Relaxed structures from a DFT study of Pb on Al's site in InAl7N8 (Cm)

They can include metastable forms and reference structures, such as a clean host or a free molecule. Learned potentials proposed many of the starting structures, and made any amorphous part.

A periodic cell (Al27In4N32Pb, charge +1), relaxed in r2SCAN with forces of up to 0.26 eV/Å left:
64
Lattice="-5.0701 6.3149 5.4776 5.0701 6.3149 -5.4776 -5.1002 6.3149 -5.4806" pbc="T T T"
Al 0.035 10.994 -8.227
N -0.744 9.488 -7.441
Al -2.627 9.409 -7.306
Pb -2.526 12.632 -7.307
N -0.375 12.629 -7.28
Al -2.628 15.852 -7.305
N -3.172 9.479 -5.458
In -0.005 9.482 -5.49
N 2.098 9.495 -5.486
N -3.171 15.783 -5.456
Al -0.039 6.316 -5.447
N 1.916 6.315 -5.444
Al -5.124 9.472 -5.445
Al -5.124 15.788 -5.447
N -3.072 12.629 -5.268
Al 2.541 7.924 -4.584
N -0.685 7.788 -4.494
Al -2.549 7.888 -4.547
N -5.755 7.999 -4.459
Al -2.552 11.015 -4.463
N -0.673 11.167 -4.469
Al -2.554 14.244 -4.465
N -5.762 14.343 -4.452
N -5.756 17.261 -4.461
N -5.761 10.918 -4.45
N 1.811 4.585 -2.819
N 1.811 8.047 -2.82
N -3.145 4.709 -2.731
Al -0.094 4.718 -2.747
N -3.147 7.921 -2.731
Al -0.094 7.912 -2.746
Al -5.036 7.952 -2.747
Al -5.108 11.031 -2.712
N -3.199 11.019 -2.682
Al -0.026 11.077 -2.719
Al -5.109 14.229 -2.714
N -3.199 14.243 -2.683
N -0.69 6.315 -1.966
N -5.816 9.458 -1.963
N -0.736 12.63 -1.96
N -0.594 3.141 -1.809
Al -2.5 3.159 -1.819
Al -2.603 6.315 -1.838
Al -2.502 9.471 -1.82
N -0.596 9.49 -1.81
Al -7.59 12.631 -1.831
N -5.67 12.631 -1.82
Al -2.62 12.631 -1.825
N -3.1 6.315 0.037
In -0.078 6.316 0.027
In -5.075 9.463 -0.013
N -2.973 9.451 -0.01
N -8.06 12.632 -0.006
Al -5.024 6.316 0.094
Al -2.53 11.021 0.893
Al -7.62 11.06 0.93
Al -2.53 4.726 0.967
N -5.744 7.779 1.009
Al -2.531 7.906 0.967
N -5.755 11.158 0.982
N -3.183 4.779 2.764
Al -5.097 7.868 2.759
N -3.184 7.854 2.763
In -5.066 6.316 5.466

A periodic cell (Al27In4N32Pb, charge -1), relaxed in r2SCAN with forces of up to 0.21 eV/Å left:
64
Lattice="-5.0701 6.3149 5.4776 5.0701 6.3149 -5.4776 -5.1002 6.3149 -5.4806" pbc="T T T"
Al 0.096 11.002 -8.209
N -0.739 9.499 -7.44
Pb -2.41 12.631 -7.379
Al -2.647 9.436 -7.326
Al -2.647 15.825 -7.327
N -3.009 6.316 -5.478
Al -0.027 6.316 -5.451
In 5.052 6.316 -5.468
N -3.169 9.489 -5.469
In 0.007 9.492 -5.484
N 2.112 9.52 -5.502
N -3.169 15.771 -5.469
N 1.924 6.316 -5.439
Al -5.117 9.468 -5.44
Al -5.116 15.793 -5.439
N -3.109 12.63 -5.221
Al -2.542 7.905 -4.573
N -0.694 7.787 -4.533
Al 2.515 7.949 -4.548
Al -2.562 11.045 -4.47
N -0.662 11.175 -4.456
Al -2.561 14.215 -4.47
N -5.759 8.004 -4.437
N -5.734 10.915 -4.447
N -5.733 14.346 -4.446
N -5.759 17.257 -4.436
N 1.698 4.457 -2.89
N 1.697 8.176 -2.891
N -3.084 4.626 -2.787
Al -0.129 4.717 -2.758
Al -0.129 7.915 -2.759
N -3.084 8.005 -2.785
Al -4.975 7.943 -2.732
Al -5.096 11.028 -2.713
N -3.191 11.03 -2.665
Al -0.007 11.073 -2.709
Al -5.096 14.233 -2.712
N -3.191 14.231 -2.666
N -0.788 6.316 -1.991
N -5.808 9.446 -1.963
N -0.724 12.63 -1.951
Al -2.482 3.141 -1.824
N -0.6 3.117 -1.79
N -4.911 6.315 -1.767
Al -2.807 6.315 -1.83
Al -2.482 9.491 -1.823
N -0.6 9.514 -1.789
Al -7.583 12.63 -1.817
N -5.663 12.63 -1.82
Al -2.608 12.631 -1.815
In -0.079 6.315 -0.028
N -2.958 9.426 -0.024
In -5.063 9.453 -0.006
Al -4.945 6.315 0.11
N -3.021 6.316 0.142
Al -7.611 11.041 0.903
Al -2.555 10.997 0.93
N -5.763 11.159 0.945
Al -2.495 4.725 0.994
N -5.731 7.77 1.022
Al -2.494 7.906 0.994
N -3.166 4.793 2.785
N -3.166 7.838 2.785
Al -5.077 7.872 2.77

A periodic cell (Al27In4N32Pb, charge -3), relaxed in r2SCAN with forces of up to 0.22 eV/Å left:
64
Lattice="-5.0701 6.3149 5.4776 5.0701 6.3149 -5.4776 -5.1002 6.3149 -5.4806" pbc="T T T"
Al -0.008 11.028 -8.199
N -0.768 9.485 -7.439
Pb -2.735 12.63 -7.352
Al -2.661 9.436 -7.341
Al -2.661 15.824 -7.341
N -3.036 6.315 -5.475
Al -0.041 6.315 -5.45
N 1.912 6.315 -5.455
In 5.024 6.315 -5.472
N -3.176 9.496 -5.47
In 0.022 9.47 -5.486
N 2.119 9.557 -5.513
N -3.176 15.764 -5.47
Al -5.125 9.508 -5.441
Al -5.125 15.751 -5.441
N -2.99 12.63 -4.858
Al -2.572 7.901 -4.559
Al 2.516 7.965 -4.573
N -0.723 7.783 -4.542
N -5.772 8.021 -4.467
N -5.739 10.961 -4.46
N -5.739 14.299 -4.461
N -5.772 17.239 -4.468
Al -2.529 11.009 -4.392
N -0.634 11.127 -4.43
Al -2.529 14.25 -4.392
N 1.647 4.329 -3.005
N 1.647 8.301 -3.005
N -3.189 4.607 -2.808
N -3.189 8.023 -2.808
Al -0.147 4.761 -2.735
Al -5.078 7.916 -2.721
Al -0.147 7.869 -2.735
Al -5.102 11.028 -2.727
Al 0.004 11.051 -2.698
Al -5.102 14.231 -2.727
N -3.21 10.977 -2.599
N -3.211 14.282 -2.599
N -1.043 6.315 -2.089
N -5.839 9.46 -1.961
N -0.731 12.63 -1.967
Al -2.628 12.63 -1.857
N -0.619 3.131 -1.783
Al -2.504 3.188 -1.817
N -4.947 6.315 -1.753
Al -2.922 6.315 -1.843
Al -2.504 9.441 -1.817
N -0.619 9.498 -1.783
Al -7.582 12.63 -1.803
N -5.666 12.63 -1.817
In 0.066 6.314 -0.152
N -2.951 9.387 -0.036
In -5.049 9.475 -0.008
Al -5.028 6.315 0.114
N -3.101 6.315 0.156
Al -7.642 11.043 0.918
Al -2.555 10.98 0.904
N -5.793 11.162 0.936
Al -2.5 4.761 0.986
N -5.704 7.817 1.047
Al -2.5 7.868 0.986
N -3.162 4.812 2.802
N -3.162 7.818 2.803
Al -5.066 7.893 2.78

A periodic cell (Al27In4N32Pb, charge -2, atomic moments summing to 0.6 μB), relaxed in r2SCAN with forces of up to 0.41 eV/Å left:
64
Lattice="-5.0701 6.3149 5.4776 5.0701 6.3149 -5.4776 -5.1002 6.3149 -5.4806" pbc="T T T"
Al 0.045 11.019 -8.202
N -0.742 9.491 -7.439
Pb -2.623 12.632 -7.385
Al -2.642 9.432 -7.332
Al -2.643 15.831 -7.333
N -3.016 6.316 -5.475
In 5.046 6.316 -5.467
N -3.16 9.495 -5.466
In 0.03 9.481 -5.483
N 2.13 9.545 -5.509
N -3.16 15.767 -5.466
Al -0.024 6.316 -5.449
N 1.929 6.316 -5.444
Al -5.109 9.495 -5.441
Al -5.109 15.766 -5.44
N -3.002 12.63 -5.006
Al -2.552 7.902 -4.566
Al 2.53 7.962 -4.564
N -0.703 7.786 -4.539
N -5.751 8.017 -4.455
N -5.719 10.953 -4.46
N -5.719 14.309 -4.459
N -5.751 17.244 -4.455
Al -2.522 11.017 -4.416
N -0.629 11.145 -4.434
Al -2.523 14.243 -4.416
N 1.677 4.37 -2.962
N 1.676 8.265 -2.965
N -3.131 4.63 -2.792
Al -0.128 4.732 -2.755
Al -0.128 7.901 -2.755
N -3.131 8.002 -2.791
Al -5.025 7.927 -2.725
Al -5.089 11.03 -2.722
Al 0.015 11.063 -2.696
Al -5.089 14.231 -2.722
N -3.19 11.001 -2.624
N -3.189 14.261 -2.624
N -0.902 6.315 -2.043
N -5.813 9.456 -1.962
N -0.716 12.631 -1.956
N -0.6 3.127 -1.787
Al -2.483 3.171 -1.818
Al -2.85 6.316 -1.827
Al -2.484 9.461 -1.818
N -0.601 9.505 -1.786
Al -7.569 12.631 -1.806
N -5.651 12.631 -1.816
Al -2.607 12.63 -1.828
N -4.964 6.315 -1.749
In 0.055 6.316 -0.116
N -2.94 9.402 -0.03
In -5.04 9.466 -0.007
Al -4.985 6.315 0.121
N -3.059 6.316 0.143
Al -7.622 11.045 0.911
Al -2.54 10.985 0.915
N -5.773 11.161 0.938
Al -2.481 4.751 0.988
N -5.699 7.802 1.044
Al -2.481 7.882 0.989
N -3.148 4.809 2.794
N -3.148 7.825 2.794
Al -5.055 7.884 2.781

A periodic cell (Al27In4N32Pb, atomic moments summing to 0.7 μB), relaxed in r2SCAN:
64
Lattice="-5.0701 6.3149 5.4776 5.0701 6.3149 -5.4776 -5.1002 6.3149 -5.4806" pbc="T T T"
Al 0.06 11 -8.214
N -0.734 9.491 -7.439
Al -2.626 9.413 -7.316
Pb -2.476 12.631 -7.349
N -0.178 12.63 -7.254
Al -2.626 15.848 -7.317
N -2.998 6.315 -5.481
N -3.163 9.481 -5.461
In 0.007 9.484 -5.484
N 2.113 9.514 -5.5
N -3.163 15.78 -5.461
Al -0.022 6.316 -5.448
N 1.931 6.315 -5.443
Al -5.113 9.472 -5.441
Al -5.113 15.789 -5.441
N -3.075 12.63 -5.207
Al -2.545 7.892 -4.56
Al 2.537 7.942 -4.574
N -0.689 7.783 -4.513
Al -2.546 11.023 -4.459
N -0.66 11.168 -4.458
Al -2.546 14.238 -4.459
N -5.75 8.004 -4.449
N -5.745 10.918 -4.448
N -5.745 14.342 -4.448
N -5.75 17.257 -4.449
N 1.754 4.478 -2.879
N 1.754 8.154 -2.88
Al -0.1 4.708 -2.758
Al -0.1 7.924 -2.758
N -3.114 4.691 -2.749
Al -5.01 7.945 -2.737
N -3.114 7.94 -2.749
Al -5.098 11.03 -2.712
N -3.191 11.016 -2.67
Al -0.009 11.075 -2.711
Al -5.098 14.231 -2.712
N -3.191 14.244 -2.67
N -0.706 6.316 -1.985
N -5.805 9.455 -1.962
N -0.727 12.63 -1.961
N -0.595 3.129 -1.796
Al -2.488 3.157 -1.822
Al -2.638 6.315 -1.834
Al -2.488 9.474 -1.822
N -0.595 9.502 -1.796
Al -7.577 12.631 -1.821
N -5.657 12.63 -1.817
Al -2.61 12.63 -1.824
In -0.056 6.316 0.004
N -2.957 9.432 -0.022
In -5.063 9.463 -0.007
In -0.004 12.63 -0.005
Al -4.99 6.316 0.104
N -3.061 6.315 0.066
Al -2.533 11.004 0.903
Al -7.615 11.053 0.918
Al -2.51 4.728 0.979
N -5.729 7.778 1.02
Al -2.511 7.903 0.979
N -5.759 11.163 0.965
N -3.168 4.795 2.774
N -3.168 7.837 2.774
Al -5.079 7.871 2.766

A periodic cell (Al27In4N32Pb, charge +1), relaxed in r2SCAN with forces of up to 0.18 eV/Å left:
64
Lattice="-5.0701 6.3149 5.4776 5.0701 6.3149 -5.4776 -5.1002 6.3149 -5.4806" pbc="T T T"
Al -0.05 11.036 -8.201
Al -2.642 9.504 -7.365
N -0.756 9.47 -7.436
Al -2.533 12.624 -7.291
N -0.625 12.612 -7.281
Al -2.641 15.794 -7.291
N -3.268 9.646 -5.553
N 1.951 6.305 -5.464
In 0.054 9.524 -5.524
N 2.149 9.472 -5.48
N -3.001 12.654 -5.469
Al -0.059 12.63 -5.431
Al -5.136 15.775 -5.428
N -3.194 15.764 -5.446
N -0.449 7.785 -4.474
Pb -2.574 7.906 -4.514
Al 2.534 7.893 -4.517
N -5.727 8.003 -4.464
N -5.779 10.96 -4.458
Al -2.565 11.112 -4.521
N -0.694 11.145 -4.471
Al -2.565 14.21 -4.524
N -5.782 14.313 -4.462
N -5.773 17.239 -4.455
N -3.203 4.724 -2.712
Al -0.042 4.767 -2.734
N 1.869 4.779 -2.727
Al -5.191 7.91 -2.675
Al 0.033 7.878 -2.675
N 1.927 7.875 -2.699
Al -5.119 11.03 -2.725
N -3.202 11.023 -2.716
Al -0.036 11.06 -2.732
Al -5.123 14.224 -2.726
N -3.211 14.228 -2.719
N -3.277 7.916 -2.496
N -0.744 6.329 -1.962
N -0.744 12.628 -1.995
N -5.836 9.492 -1.947
Al -7.6 12.599 -1.888
Al -2.512 3.15 -1.845
N -0.607 3.163 -1.844
Al -2.623 6.278 -1.757
Al -2.51 9.511 -1.755
N -0.596 9.468 -1.809
N -5.678 12.629 -1.815
Al -2.621 12.635 -1.848
N -8.142 12.459 -0.096
Al -0.117 3.193 0.011
In -0.005 6.32 0
In -5.091 9.473 -0.001
N -2.987 9.483 0.048
Al -5.048 12.591 0.004
In -0.089 12.596 -0.033
N -3.18 6.299 0.062
Al -2.544 4.733 0.967
N -5.757 7.786 1.009
Al -2.555 7.891 0.963
Al -7.637 10.988 0.957
Al -2.542 11.052 0.968
N -5.764 11.178 1.001
N -3.2 4.733 2.749
Al -5.103 7.878 2.747
N -3.187 7.876 2.777

A periodic cell (Al27In4N32Pb, charge -1), relaxed in r2SCAN with forces of up to 0.53 eV/Å left:
64
Lattice="-5.0701 6.3149 5.4776 5.0701 6.3149 -5.4776 -5.1002 6.3149 -5.4806" pbc="T T T"
Al -0.054 11.031 -8.2
N -0.788 9.468 -7.44
Al -2.699 9.524 -7.348
Al -2.525 12.61 -7.261
N -0.638 12.579 -7.265
Al -2.624 15.808 -7.255
N -3.412 9.756 -5.636
In 4.972 6.35 -5.479
In 0.039 9.511 -5.528
N 2.162 9.531 -5.525
Al -0.064 12.62 -5.431
N -3.01 12.665 -5.444
Al -5.13 15.78 -5.431
N -3.193 15.771 -5.42
Al -2.613 11.073 -4.556
N 0.226 7.754 -4.486
Al 2.274 7.869 -4.518
N -5.872 8.023 -4.451
Pb -2.435 7.969 -4.491
N -0.721 11.136 -4.473
Al -2.571 14.216 -4.519
N -5.775 14.308 -4.464
N -5.743 17.24 -4.457
N -5.805 10.981 -4.44
Al -0.052 4.782 -2.754
N 1.864 4.804 -2.766
N -3.213 4.731 -2.716
Al -5.241 7.913 -2.685
Al 0.108 7.872 -2.667
Al -5.12 11.035 -2.726
N -3.206 11.001 -2.735
Al -0.044 11.045 -2.73
Al -5.135 14.219 -2.719
N -3.218 14.217 -2.715
N 1.997 7.878 -2.557
N -3.397 7.903 -2.391
N -0.767 6.344 -1.975
N -0.715 12.626 -2.007
Al -2.522 3.162 -1.86
N -0.632 3.166 -1.887
N -5.837 9.522 -1.926
Al -7.624 12.596 -1.856
Al -2.583 12.599 -1.885
Al -2.671 6.308 -1.758
Al -2.545 9.459 -1.765
N -0.605 9.451 -1.811
N -5.684 12.63 -1.811
N -8.181 12.454 -0.105
N -3.024 12.494 -0.076
Al -0.174 3.191 0.013
In -0.009 6.306 -0.013
In -5.071 9.474 0.005
Al -4.948 12.564 -0.017
N -3.19 6.293 0.087
N -2.971 9.463 0.065
Al -7.657 11.031 0.944
Al -2.556 4.731 0.97
N -5.761 7.785 1
Al -2.551 7.879 0.971
Al -2.501 11.029 0.951
N -5.771 11.194 0.98
N -3.213 4.717 2.749
Al -5.104 7.879 2.739
N -3.193 7.876 2.77

A periodic cell (Al27In4N32Pb, charge -3), relaxed in r2SCAN with forces of up to 0.22 eV/Å left:
64
Lattice="-5.0701 6.3149 5.4776 5.0701 6.3149 -5.4776 -5.1002 6.3149 -5.4806" pbc="T T T"
Al -0.037 11.051 -8.205
N -0.776 9.48 -7.468
Al -2.68 9.567 -7.382
Al 2.514 9.48 -7.314
Al -2.529 12.633 -7.25
N -0.637 12.588 -7.258
Al -2.635 15.827 -7.236
N -3.461 9.992 -5.752
N 2.001 9.526 -5.554
In -0.175 9.41 -5.451
In -5.078 12.59 -5.474
In -5.018 6.461 -5.427
Al -0.035 12.619 -5.433
N -2.984 12.698 -5.425
N -3.185 15.717 -5.392
Al -5.107 15.803 -5.421
Pb -2.74 8.019 -4.578
Al -2.581 11.098 -4.559
Al 2.187 7.873 -4.503
N -0.705 11.176 -4.46
Al -2.537 14.214 -4.501
N -5.756 14.311 -4.475
N -5.704 17.297 -4.476
N 0.212 7.674 -4.44
N -6.081 8.066 -4.4
N -5.833 10.957 -4.448
N 1.888 4.842 -2.8
N -3.197 4.743 -2.725
Al -0.026 4.766 -2.724
Al -5.244 7.922 -2.709
Al 0.065 7.864 -2.652
Al -5.113 11.026 -2.743
N -3.194 11.006 -2.742
Al -0.031 11.059 -2.721
Al -5.109 14.228 -2.731
N -3.198 14.217 -2.715
N 1.941 7.89 -2.501
N -3.405 7.94 -2.252
N -0.694 12.625 -1.957
N -0.658 3.15 -1.871
N -0.762 6.322 -1.943
N -5.839 9.533 -1.911
Al -7.572 12.544 -1.937
N -5.641 12.633 -1.866
Al -2.567 12.604 -1.861
Al -2.657 6.322 -1.755
Al -2.51 9.473 -1.765
N -0.59 9.469 -1.795
N -8.005 12.172 -0.275
N -3.076 12.491 -0.098
Al -0.159 3.143 0.024
In -5.008 9.447 -0.011
Al -5.008 12.532 -0.013
N -3.17 6.292 0.093
N -2.913 9.493 0.085
Al -2.592 4.678 0.925
Al -7.59 10.964 0.94
Al -2.464 11.087 0.929
N -5.725 7.78 1.015
Al -2.527 7.887 0.962
N -5.716 11.121 1.019
N -3.221 4.683 2.679
Al -5.094 7.871 2.77
N -3.175 7.883 2.765

A periodic cell (Al27In4N32Pb, charge -3, atomic moments summing to 1.1 μB), relaxed in r2SCAN with forces of up to 0.25 eV/Å left:
64
Lattice="-5.0701 6.3149 5.4776 5.0701 6.3149 -5.4776 -5.1002 6.3149 -5.4806" pbc="T T T"
Al -0.018 11.073 -8.215
N -0.743 9.507 -7.513
Al -2.651 9.526 -7.307
N -0.642 12.589 -7.256
Al -2.525 12.628 -7.243
Al -2.642 15.838 -7.23
N -3.467 9.956 -5.679
In -0.11 9.43 -5.505
N 2.069 9.531 -5.532
In -5.075 12.598 -5.481
In -5.021 6.452 -5.443
Al -0.029 12.627 -5.434
N -2.976 12.702 -5.42
N -3.18 15.733 -5.388
Al -5.107 15.811 -5.414
Pb -2.512 7.964 -4.605
N 0.253 7.693 -4.455
Al 2.239 7.878 -4.503
Al -2.582 11.105 -4.539
N -0.696 11.166 -4.462
Al -2.529 14.224 -4.499
N -5.742 14.312 -4.475
N -5.69 17.312 -4.477
N -5.958 8.065 -4.412
N -5.834 10.983 -4.428
N 1.901 4.816 -2.759
N -3.18 4.754 -2.714
Al -0.013 4.78 -2.73
Al -5.256 7.946 -2.661
Al 0.062 7.879 -2.67
Al -5.106 11.04 -2.731
N -3.185 11.026 -2.721
Al -0.024 11.068 -2.721
Al -5.098 14.237 -2.731
N -3.184 14.228 -2.707
N 1.971 7.896 -2.521
N -3.482 7.968 -2.175
N -0.756 6.338 -1.95
N -0.685 12.642 -1.968
N -0.64 3.166 -1.871
N -5.861 9.566 -1.903
Al -7.568 12.59 -1.905
Al -2.551 12.616 -1.854
Al -2.535 3.179 -1.834
Al -2.658 6.36 -1.77
Al -2.511 9.474 -1.765
N -0.577 9.479 -1.79
N -5.633 12.642 -1.847
N -8.057 12.212 -0.235
N -3.026 12.501 -0.074
Al -0.162 3.198 0.03
In -4.987 9.446 -0.022
Al -4.955 12.544 -0.016
N -3.162 6.298 0.094
N -2.891 9.508 0.095
Al -2.584 4.71 0.947
N -5.721 7.792 1.012
Al -2.517 7.894 0.963
Al -7.584 10.977 0.957
N -5.703 11.139 1
Al -2.448 11.079 0.962
N -3.212 4.713 2.709
Al -5.08 7.888 2.76
N -3.168 7.892 2.761

A periodic cell (Al27In4N32Pb, charge -2, atomic moments summing to 0.6 μB), relaxed in r2SCAN with forces of up to 0.37 eV/Å left:
64
Lattice="-5.0701 6.3149 5.4776 5.0701 6.3149 -5.4776 -5.1002 6.3149 -5.4806" pbc="T T T"
Al -0.044 11.041 -8.201
N -0.78 9.472 -7.451
Al -2.689 9.541 -7.365
Al -2.529 12.62 -7.258
N -0.64 12.584 -7.263
Al -2.637 15.812 -7.252
N -3.437 9.867 -5.69
In -0.065 9.47 -5.482
N 2.083 9.522 -5.54
In -5.066 6.414 -5.439
Al -0.047 12.623 -5.433
N -3.001 12.675 -5.439
N -3.191 15.73 -5.411
Al -5.119 15.794 -5.424
Al -2.597 11.082 -4.554
N 0.191 7.712 -4.474
Al 2.232 7.866 -4.519
Pb -2.636 7.991 -4.498
N -0.714 11.167 -4.463
Al -2.554 14.207 -4.513
N -5.765 14.313 -4.466
N -5.719 17.275 -4.464
N -5.964 8.051 -4.431
N -5.821 10.977 -4.448
N 1.876 4.82 -2.778
N -3.202 4.736 -2.722
Al -0.039 4.776 -2.745
Al -5.244 7.922 -2.688
Al 0.074 7.874 -2.67
Al -5.113 11.03 -2.738
N -3.197 11.009 -2.733
Al -0.037 11.057 -2.723
Al -5.118 14.222 -2.724
N -3.203 14.217 -2.716
N 1.965 7.879 -2.549
N -3.417 7.934 -2.267
N -0.768 6.335 -1.964
N -0.699 12.63 -1.971
N -0.643 3.161 -1.88
N -5.846 9.533 -1.92
Al -7.592 12.56 -1.919
Al -2.569 12.605 -1.864
Al -2.538 3.163 -1.849
Al -2.667 6.316 -1.751
Al -2.523 9.476 -1.755
N -0.593 9.464 -1.799
N -5.66 12.628 -1.845
N -8.079 12.264 -0.226
N -3.054 12.498 -0.081
Al -0.172 3.183 0.014
In 0.003 6.3 -0.008
In -5.033 9.458 -0.01
Al -4.982 12.545 -0.021
N -3.179 6.292 0.094
N -2.937 9.487 0.085
Al -2.576 4.703 0.942
Al -7.617 10.979 0.937
Al -2.477 11.065 0.945
N -5.743 7.784 1.004
Al -2.539 7.887 0.967
N -5.74 11.151 0.995
N -3.218 4.692 2.701
Al -5.099 7.876 2.75
N -3.183 7.877 2.767

A periodic cell (Al27In4N32Pb, atomic moments summing to 0.7 μB), relaxed in r2SCAN with forces of up to 0.12 eV/Å left:
64
Lattice="-5.0701 6.3149 5.4776 5.0701 6.3149 -5.4776 -5.1002 6.3149 -5.4806" pbc="T T T"
Al -0.045 11.034 -8.203
N -0.762 9.469 -7.45
Al -2.657 9.523 -7.375
Al -2.527 12.618 -7.283
N -0.629 12.594 -7.273
Al -2.633 15.797 -7.279
N -3.337 9.769 -5.636
In 0.045 9.515 -5.528
N 2.156 9.473 -5.491
In -5.095 12.623 -5.483
N -2.992 12.677 -5.462
Al -0.051 12.622 -5.43
Al -5.127 15.778 -5.428
N -3.189 15.756 -5.437
N -0.27 7.753 -4.477
Pb -2.526 7.947 -4.495
Al 2.503 7.885 -4.516
N -5.747 8.018 -4.456
Al -2.578 11.109 -4.538
N -0.701 11.143 -4.47
Al -2.556 14.216 -4.517
N -5.776 14.31 -4.467
N -5.749 17.248 -4.461
N -5.789 10.963 -4.446
N 1.872 4.801 -2.758
N -3.201 4.721 -2.709
Al -0.039 4.769 -2.741
Al -5.193 7.906 -2.666
Al 0.06 7.869 -2.671
N 1.957 7.875 -2.671
Al -5.11 11.027 -2.725
N -3.194 11.017 -2.717
Al -0.037 11.051 -2.731
Al -5.124 14.219 -2.728
N -3.21 14.221 -2.717
N -3.331 7.905 -2.364
N -0.746 6.327 -1.963
N -0.726 12.626 -1.996
N -0.618 3.159 -1.863
N -5.836 9.501 -1.941
Al -7.596 12.59 -1.887
Al -2.6 12.625 -1.857
Al -2.514 3.148 -1.85
N -0.59 9.458 -1.807
N -5.668 12.624 -1.82
Al -2.632 6.279 -1.741
Al -2.513 9.49 -1.75
N -8.13 12.411 -0.124
Al -0.122 3.202 0.002
In -5.067 9.466 -0.005
Al -5.012 12.57 -0.006
N -3.079 12.6 -0.011
In -0.049 12.629 -0.024
N -3.176 6.281 0.088
N -2.963 9.487 0.068
Al -2.547 4.717 0.972
N -5.748 7.781 1.007
Al -2.548 7.885 0.967
Al -7.631 10.993 0.954
Al -2.514 11.061 0.96
N -5.757 11.169 0.994
N -3.205 4.717 2.744
Al -5.095 7.877 2.744
N -3.183 7.875 2.775

A periodic cell (Al27In4N32Pb, charge +1), relaxed in r2SCAN with forces of up to 0.20 eV/Å left:
64
Lattice="-5.0701 6.3149 5.4776 5.0701 6.3149 -5.4776 -5.1002 6.3149 -5.4806" pbc="T T T"
Al -0.029 10.975 -8.204
N -0.749 9.449 -7.447
Al -2.629 9.462 -7.32
Al -2.586 12.589 -7.276
Al -2.708 15.822 -7.275
N -0.67 12.459 -7.191
N -2.971 6.324 -5.475
Al -0.035 6.315 -5.452
N 1.899 6.297 -5.463
N -3.171 9.465 -5.456
In -0.012 9.496 -5.506
N 2.086 9.489 -5.484
In -5.099 12.636 -5.454
N -3.001 12.625 -5.448
Al -0.03 12.599 -5.382
Al -5.121 15.786 -5.417
N -3.189 15.793 -5.424
N -5.838 8.004 -4.677
Al -2.475 7.896 -4.573
Al 2.458 7.889 -4.566
N -0.615 7.795 -4.475
N -5.752 10.923 -4.459
Al -2.559 11.046 -4.516
Al -2.556 14.208 -4.521
N -5.767 14.323 -4.457
N -5.755 17.273 -4.461
N -0.689 11.143 -4.446
N -3.191 4.731 -2.71
N 1.885 4.739 -2.721
Al -0.015 4.76 -2.73
Pb -5.108 7.913 -2.721
N -2.968 7.909 -2.715
Al -0.007 7.877 -2.718
N 1.93 7.875 -2.708
N -3.196 11.02 -2.705
Al -5.102 11.1 -2.722
Al -0.019 11.073 -2.728
Al -5.104 14.226 -2.723
N -3.192 14.229 -2.713
N -0.738 12.627 -1.991
N -0.673 6.312 -1.941
N -5.897 9.655 -1.851
Al -2.508 3.157 -1.832
N -0.591 3.172 -1.849
Al -2.538 6.275 -1.8
Al -2.436 9.513 -1.799
N -0.534 9.482 -1.797
Al -7.588 12.639 -1.839
Al -2.617 12.632 -1.831
N -5.672 12.657 -1.819
In 0.029 12.586 -0.071
Al -0.015 3.194 -0.031
N -3.152 6.313 0.025
N -2.956 9.474 0.005
In -5.059 9.505 0.067
Al -2.535 4.727 0.96
N -5.743 7.784 0.996
Al -2.537 7.894 0.96
Al -7.621 11.059 0.958
Al -2.532 11.058 0.957
N -5.753 11.192 1.025
Al -5.1 7.878 2.747
N -3.191 4.774 2.758
N -3.189 7.874 2.76

A periodic cell (Al27In4N32Pb, charge -1), relaxed in r2SCAN with forces of up to 0.22 eV/Å left:
64
Lattice="-5.0701 6.3149 5.4776 5.0701 6.3149 -5.4776 -5.1002 6.3149 -5.4806" pbc="T T T"
Al -0.05 10.991 -8.177
N -0.739 9.418 -7.466
Al -2.612 9.46 -7.324
Al -2.607 12.584 -7.274
Al -2.754 15.815 -7.282
N -0.779 12.307 -7.109
N -2.956 6.328 -5.479
N -3.162 9.458 -5.462
In -0.007 9.541 -5.529
N 2.079 9.511 -5.494
In -5.09 12.636 -5.436
N -3.012 12.627 -5.416
Al -0.062 12.577 -5.407
Al -5.097 15.81 -5.392
N -3.185 15.792 -5.392
N -0.516 7.789 -4.58
Al -2.386 7.897 -4.578
Al 2.426 7.895 -4.544
N -5.75 10.924 -4.464
Al -2.562 11.039 -4.506
Al -2.544 14.208 -4.518
N -5.769 14.332 -4.463
N -0.698 11.132 -4.403
N -5.746 17.282 -4.448
N -3.186 4.745 -2.71
Al 0.012 4.725 -2.746
N 1.889 4.709 -2.74
Pb -5.003 7.907 -2.684
N -2.444 7.939 -2.73
Al -0.198 7.876 -2.726
N 1.852 7.867 -2.699
N -3.196 11.016 -2.693
Al -5.123 11.078 -2.714
Al 0 11.099 -2.707
Al -5.091 14.218 -2.733
N -3.179 14.229 -2.71
N -0.723 12.641 -1.975
N -0.583 3.159 -1.865
N -0.604 6.223 -1.906
Al -2.497 3.167 -1.831
Al -2.475 6.3 -1.819
Al -2.361 9.521 -1.797
N -6.004 9.756 -1.823
Al -7.574 12.631 -1.842
Al -2.599 12.63 -1.827
N -5.66 12.665 -1.843
N -0.455 9.559 -1.739
Al -0.035 3.171 -0.024
N -3.15 6.32 0.01
In -5.073 9.493 -0.001
N -2.952 9.477 0
In -10.147 12.635 -0.027
Al -5.068 12.607 -0.01
N -3.152 12.59 0.003
N -0.81 1.71 0.76
Al -2.542 7.897 0.945
Al -2.532 4.735 0.952
N -5.733 7.78 0.995
Al -7.603 11.064 0.958
Al -2.521 11.053 0.956
N -5.735 11.187 1.018
N -3.196 4.801 2.735
Al -5.092 7.875 2.741
N -3.182 7.872 2.753
